First-principles data

vdW-DF2 run on AlMe3 adsorbed on bare NiSi(010), in the setting Pnma, whose b is the shortest axis, coverage 0.89 per nm², reacted: split into AlC2H6 (on Ni and Si) and CH3 (on Si), 1 Al-C and 1 C-H bonds opened and 1 Al-H bond formed (remark: not checked against measurements; the thin slab distorts; counts from the monomer, though the vapour can be largely dimers; the surface is metastable, as it has a lower form; other products may be lower) finished: E_ads for reactive adsorption from the gas phase (negative if exothermic) = -1.33 eV
r2SCAN+rVV10 run on wz-Al0.83Sc0.17N with a cation-site Gd concentration of 16.7%, unstressed, one Al32Sc8Gd8N48 SQS, +P to −P along the lowest unconstrained path located, 48 f.u. switched (remark: not checked against measurements) finished: energy barrier for polarization reversal = 43.6 meV per formula unit
rev-vdW-DF2 run on an adlayer of atomic B on Pt(111), 1.29 nm² cell (remark: the surface itself rearranges; lies above a mixture of thinner and denser layers in rev-vdW-DF2; may be far too high, as forms that rebuild the surface were set aside) finished: φ (coverage 11.7 nm⁻²) = 5.45 eV, mean net charge per adsorbate from Bader analysis, coverage 11.7 per nm² = 0.46 e, φ (coverage 16.3 nm⁻²) = 5.36 eV, mean net charge per adsorbate from Bader analysis, coverage 16.3 per nm² = 0.34 e
r²SCAN run on amorphous InGaZnO4 of low density (5.53 g/cm³), Ga atom (neighbours O at 1.84, 1.87, 1.88 and 1.90 Å; nearest metal Zn at 3.21 Å; 4.65 Å from the defect) at an O vacancy (charge +1; the missing O was bonded to 1 In, 1 Ga and 1 Zn; nearest metals Ga at 1.9 Å, In at 2.1 Å, Zn at 2.7 Å, Zn at 2.8 Å and Zn at 3.4 Å) (remark: not checked against measurements; a learned potential made the glass; it may ionize in a larger cell; this method's Ga and In couplings were 30 to 70% too small in two measured radicals; the isotropic part lacks core polarization; this form is never the stable one in HSE06) finished: isotropic average Tr(A)/3 of the ⁶⁹Ga hyperfine tensor = 85.8 MHz, principal ⁶⁹Ga hyperfine coupling constant of smallest magnitude = 83.7 MHz, intermediate-magnitude ⁶⁹Ga A-tensor principal component = 83.9 MHz, ⁶⁹Ga hyperfine principal value (largest in magnitude) = 89.8 MHz
scalar-relativistic r2SCAN run on an isolated pair of neutral Br and Ta atoms, lowest electronic state found, spin-unrestricted finished: ⟨S**2⟩ at r = 0.8 Å = 0.00, ⟨S**2⟩ at r = 0.9 Å = 0.00, ⟨S**2⟩ at r = 1 Å = 0.00, ⟨S**2⟩ at r = 1.1 Å = 0.00, ⟨S**2⟩ at r = 1.2 Å = 2.01, ⟨S**2⟩ at r = 1.3 Å = 1.01
HSE06-D3(BJ)//r2SCAN+rVV10 run on amorphous Si3N4 with 4.3 NH2 and 4.3 NH per nm², carrying the product of N-H* + Mo(NMe2)4 → N-Mo(NMe2)3* + HNMe2, reaction Mo(NMe2)3* + H2 → MoH(NMe2)2* + HNMe2, 1.16 nm² periodic slab model (remark: not checked against measurements; its edge-sharing tetrahedra may be unusually reactive; one patch of a glass that a learned potential made; the reference surface relaxed to a lower form; the slab has a lower form) finished: barrier height measured from the adsorbed state = 0.91 eV, ΔE_TS (vs. separated reactants) = 1.00 eV, reaction energy from the separated reactants to the separated products, with the surface annealed = 0.76 eV
rev-vdW-DF2 run on cyclo[C(CH3)CH2CHCHCHCH] adsorbed on Mo(110) (remark: this method missed its lab check) finished: formation energy with CH4(g) and H2(g) as reference states = 4.52 eV
ωB97M-V//ωB97X-D3(BJ) run on GaF3 + HCOOH → Ga(HCOO)F2 + HF (gas-phase protonolysis) finished: quantum tunnelling correction factor at 100 °C from the Eckart model for the highest transition state = 1, quantum tunnelling correction factor at 200 °C from the Eckart model for the highest transition state = 1, quantum tunnelling correction factor at 300 °C from the Eckart model for the highest transition state = 1, quantum tunnelling correction factor at 400 °C from the Eckart model for the highest transition state = 1
HSE06 on r2SCAN geometries run on amorphous InGaZnO_x (In/Ga/Zn molar ratio 1/4/1), H atom (neighbours Ga at 1.74 Å (which has 4 O), Ga at 1.81 Å (4 O); nearest O at 2.44 and 2.44 Å) at an O vacancy holding one H (charge 0; as H on metal; the missing O was bonded to 3 Ga; nearest metals Ga at 1.8 Å, Ga at 2.0 Å, Ga at 2.3 Å, In at 2.9 Å and Zn at 3.1 Å) (remark: not checked against measurements; a learned potential made the glass; the structure isn't a minimum in HSE06; this form is never the stable one in HSE06) finished: isotropic hyperfine coupling a_iso(¹H) = 9.9 MHz, smallest-magnitude principal value of the ¹H hyperfine tensor = 8.1 MHz, intermediate-magnitude principal value of the ¹H hyperfine tensor = 8.9 MHz, A_max(¹H) (hyperfine principal value of largest magnitude) = 12.9 MHz
scalar-relativistic MP2 run on isolated system of one neutral titanium atom and one neutral arsenic atom, lowest electronic state found, unrestricted calculation (remark: less sure, as one determinant describes the pair poorly; unlike r2SCAN's) finished: net number of unpaired electrons at 1.6 Å = 1
ωB97M-V//PBE0-D3(BJ) run on the gas-phase reaction CH2ICHO → CH2CHO + I finished: reaction enthalpy at 298 K = 185.4 kJ mol⁻¹
HSE06 on r2SCAN+rVV10 geometries run on ZrO2 in the polar orthorhombic Pca2_1 structure with Ce replacing 6.25% of the cations, the dopants filling adjacent (001) cation planes of the polar phase in turn, Zr30Ce2O64 cell at zero stress, coherent polarization reversal in which polar layers become spacers and vice versa (remark: not checked against measurements) finished: energy barrier for polarization reversal = 29.4 meV per formula unit
r²SCAN run on amorphous InGaZnO_x (In/Ga/Zn molar ratio 5/1/3), O atom (bonded to 2 In, 1 Ga and 1 Zn; 2.79 Å from the defect) at an O vacancy holding one H (charge -1; as H on metal; the missing O was bonded to 1 Ga and 2 Zn; nearest metals In at 1.6 Å, In at 1.8 Å, Zn at 1.9 Å, Zn at 3.5 Å and In at 3.6 Å) (remark: not checked against measurements; a learned potential made the glass; it may ionize in a larger cell; metals trap two of the electrons, and in HSE06 such forms are almost never as stable as charge +1; without the cell's charged background, about 0.2 eV higher per unit of positive charge; with the core hole its sign may differ) finished: initial-state oxygen 1s core-electron binding energy minus its mean value in the film without defects = -0.01 eV, ΔE_B(O 1s, initial state) with respect to the same site in the defect-free cell = 0.03 eV
RPBE run on lone ruthenium adatom on otherwise adsorbate-free β-Mo2N(001), unreacted on the surface (remark: the same calculation in r2SCAN+rVV10 missed its lab check; rests on an intact structure that is metastable against reacting with the surface) finished: energy gain on adsorption of an isolated atom, E(slab) + E(free atom) − E(adatom/slab) = 4.50 eV
PBE0-D3(BJ) run on gaseous [Mg(NH2)2]2 finished: shortest Mg-N bond length (center to ligand) = 1.900 Å, largest Mg-N separation between central Mg and a ligand N = 2.068 Å, intrinsic atomic orbital charge on the central Mg = 1.58 e, q(Mg) of the central atom from Bader analysis = 1.70 e, spacing between the two central atoms = 2.918 Å
r2SCAN+rVV10 run on a-Al2O3 with a surface OH coverage of 7.2 per nm², reaction OH* + PhPO3H2 → C6H6O3P* + H2O (PhPO3H2 = phenylphosphonic acid), 1.11 nm² periodic slab model (remark: one patch of a glass that a learned potential made; the slab has a lower form) finished: d_TS(H–O) of the bond formed in the reaction = 0.99 Å, d_TS(Al–O) of the bond formed in the reaction = 2.43 Å, O–H separation at the saddle point for the bond that breaks = 1.74 Å, lower bound on the saddle-point imaginary frequency = 156 cm⁻¹
ωB97X-D3(BJ) run on gaseous GaMe(iBu)⁺, singlet, cation of: isobutyl(methyl)gallium finished: center-to-ligand d_min(Ga–C) = 1.911 Å, longest center-to-ligand Ga–C distance = 1.927 Å, angle subtended at Ga by two C atoms = 179 deg
LAK on r2SCAN geometries run on amorphous InGaZnO_x (In/Ga/Zn molar ratio 3/1/2), O atom (bonded to 1 Ga and 3 Zn; 3.47 Å from the defect) at an O vacancy holding two H (charge 0; as two H on metals; the missing O was bonded to 2 In, 1 Ga and 1 Zn; nearest metals In at 2.1 Å, In at 2.1 Å, Ga at 2.3 Å, Zn at 2.8 Å and Ga at 3.3 Å) (remark: such values missed their lab check; a learned potential made the glass; includes a lasting rearrangement of the glass) finished: NQCC C_Q for ¹⁷O = -2.56 MHz
ωB97X-D3(BJ) run on gaseous FeCl(CO)2⁺, quintet, cation of: dicarbonylchloroiron finished: r(Fe-Cl) = 2.086 Å, Fe–C distance (center to ligand) = 2.137 Å, angle subtended at Fe by two C atoms = 131 deg, C–Fe–Cl angle = 114 deg
transition-state theory on r2SCAN+rVV10 run on bare Ru(0001) surface, reaction Hf(NMe2)4 → Hf(NMe2)3* + NMe2* (Hf(NMe2)4 = tetrakis(dimethylamido)hafnium) at a full inhibitor layer of 1,2,4-triazole (bound by triazole → C2H3N3*; 3.8 per nm²), 10 Pa gas pressure, 1.57 nm² cell (remark: not checked against measurements; an unconfirmed saddle; the inhibitors move aside, over an unknown barrier; with estimated vibrations) finished: log10 of the prefactor of the reaction from the adsorbed state in s⁻¹ at 250 °C = 8.6, log10 of the forward rate constant from the adsorbed state (s⁻¹) at 250 °C = 0.0
PBE0-D3(BJ)/SMD//B3LYP-D4 run on NH3-induced splitting of In(OH)2(H2O)-OIn(OH)2(H2O) (In2O3 model cluster) at its In–O bond under aqueous conditions, pathway with the entering group first bound to the metal, at 1 M etchant with 3 more explicit waters (remark: this method missed its lab check; the change with temperature is unreliable; the metal has fewer neighbors than in many solids, so may react far more easily than its film; the metal may hold too few waters; ωB97M-V's barriers on metals are below measured ones; forms with a further bridge, which can be much lower, were left out) finished: log10 of the Eyring rate constant per bond (s⁻¹) at 80 °C and 1 M etchant = 7.3
ωB97X-D3(BJ) run on gaseous CHI2, name: diiodomethyl radical finished: C Hirshfeld charge = -0.16 e, H Hirshfeld charge = 0.06 e, charge on each iodine atom by Hirshfeld partitioning = 0.05 e, Hirshfeld spin population on the C atom = 0.66, Hirshfeld spin population on the H atom = 0.04, Hirshfeld spin population per I atom = 0.15
CCSD(T)-corrected RPA+rSE//r2SCAN+rVV10 run on NH3 on the fully Si–OH terminated Si(111) surface, molecularly adsorbed at 0.87 per nm² (remark: not checked against measurements; an idealized termination) finished: adsorption energy, negative when adsorption is favourable = -0.66 eV
scalar-relativistic r2SCAN run on isolated system of one neutral lithium atom and one neutral manganese atom, lowest electronic state found, unrestricted calculation (remark: spin-contaminated, so the true ground state's may differ) finished: net number of unpaired electrons at 2 Å = 4, net number of unpaired electrons at 2.2 Å = 4, net number of unpaired electrons at 2.4 Å = 4